Within DFT-r2SCAN, an O atom (bonded to 3 In; 1.79 Å from the defect) at interstitial H (charge +1; as a hydroxyl; nearest metals Ga at 2.3 Å, In at 2.8 Å, In at 2.9 Å, In at 3.2 Å and In at 3.3 Å) in amorphous InGaZnO4 of low density (5.53 g/cm³) (remark: such values missed their lab check; a learned potential made the glass) is found to have a NQCC C_Q for ¹⁷O of -3.55 MHz and a quadrupolar asymmetry of 0.89.